Calculated properties

TaN [Fm-3m], free-standing 0.47 nm thick (110) film, 3 atomic layers, 300 K, current along [1-10]
functional: PBEsol + non-self-consistent spin-orbit coupling on rescaled r²SCAN geometries
remark: not checked against measurements; functionals differ widely on its moments
ballistic conductance per width: 6.35 G₀/nm
ballistic conductance per cross-sectional area: 1.06 ×10¹⁵ S/m²
ratio to the bulk's ballistic conductance per area: 0.673
ratio to the bulk's conductivity (at the same constant relaxation time): 0.402

NiSi [Pnma], free-standing 3 nm thick (010) film, 18 atomic layers, with 3.5 N atoms/nm² adsorbed in an ordered layer on the top face, 300 K, current along [001]
functional: r²SCAN
remark: not checked against measurements
ballistic conductance per width (Fermi level shifted by -0.2 eV): 13.3 G₀/nm
ballistic conductance per width (Fermi level shifted by -0.1 eV): 13.8 G₀/nm
ballistic conductance per width (Fermi level shifted by +0.1 eV): 13.9 G₀/nm
ballistic conductance per width (Fermi level shifted by +0.2 eV): 14.3 G₀/nm

dinickel silicide (Ni2Si) [Pnma], free-standing 0.92 nm thick (010) film, 5 atomic layers, 300 K, current along [001]
functional: PBEsol on rescaled r²SCAN geometries
remark: not checked against measurements
ballistic conductance per width: 7.04 G₀/nm
ballistic conductance per cross-sectional area: 0.591 ×10¹⁵ S/m²
ratio to the bulk's ballistic conductance per area: 0.965
ratio to the bulk's conductivity (at the same constant relaxation time): 0.679

niobium monophosphide (NbP) [I4_1md], free-standing 0.66 nm thick (112) film, 6 atomic layers, unlike faces with the top one Nb-terminated, with 3.4 H atoms/nm² adsorbed in an ordered layer on the top face, 300 K, current along [11-1]
functional: PBEsol + non-self-consistent spin-orbit coupling on rescaled r²SCAN geometries
remark: not checked against measurements
ballistic conductance per width: 1.96 G₀/nm
ballistic conductance per cross-sectional area: 0.233 ×10¹⁵ S/m²
ratio to the bulk's ballistic conductance per area: 6.62
ratio to the bulk's conductivity (at the same constant relaxation time): 4.10

Ni [Fm-3m], free-standing 1.73 nm thick (100) film, 10 atomic layers, 300 K, current along [001]
functional: PBEsol
remark: not checked against measurements; a lower magnetic state may have been missed
ballistic conductance per width: 36.6 G₀/nm
ballistic conductance per cross-sectional area: 1.64 ×10¹⁵ S/m²
ratio to the bulk's ballistic conductance per area: 0.843
ratio to the bulk's conductivity (at the same constant relaxation time): 0.806
share of the ballistic conductance in the majority spin channel: 30 %

cobalt metal (Co) [P6_3/mmc], free-standing 0.79 nm thick (0001) film, 4 atomic layers, with 9.6 N atoms/nm² adsorbed in an ordered layer on the top face, 300 K, current along [11-20]
functional: PBEsol
remark: not checked against measurements; a lower magnetic state may have been missed
ballistic conductance per width: 10.8 G₀/nm
ballistic conductance per cross-sectional area: 1.05 ×10¹⁵ S/m²
ratio to the bulk's ballistic conductance per area: 0.942
ratio to the bulk's conductivity (at the same constant relaxation time): 0.612
share of the ballistic conductance in the majority spin channel: 40 %
ratio to the clean film's ballistic conductance (along the same crystal direction): 0.849

palladium monosilicide (PdSi) [Pnma], free-standing 1.12 nm thick (100) film, 16 atomic layers, both faces Si-terminated and cut 0.97 Å above the next Pd layer, 300 K, current along [010]
functional: r²SCAN
remark: not checked against measurements
ballistic conductance per width (Fermi level shifted by -0.2 eV): 6.67 G₀/nm
ballistic conductance per width (Fermi level shifted by -0.1 eV): 6.47 G₀/nm
ballistic conductance per width (Fermi level shifted by +0.1 eV): 5.70 G₀/nm
ballistic conductance per width (Fermi level shifted by +0.2 eV): 5.27 G₀/nm

molybdenum monophosphide (MoP) [P-6m2], free-standing 0.65 nm thick (11-20) film, 4 atomic layers, with 5.6 O atoms/nm² adsorbed in an ordered layer on the top face, 300 K, current along [0001]
functional: r²SCAN
remark: not checked against measurements; a lower magnetic state may have been missed; magnetic here, unlike the bulk, perhaps spuriously; functionals differ widely on its moments; very sensitive to the Fermi level; another spin state competes
ballistic conductance per width: 3.36 G₀/nm
ballistic conductance per cross-sectional area: 0.402 ×10¹⁵ S/m²
ratio to the bulk's ballistic conductance per area: 0.547
ratio to the bulk's conductivity (at the same constant relaxation time): 0.362
share of the ballistic conductance in the majority spin channel: 36 %
ratio to the clean film's ballistic conductance (along the same crystal direction): 0.690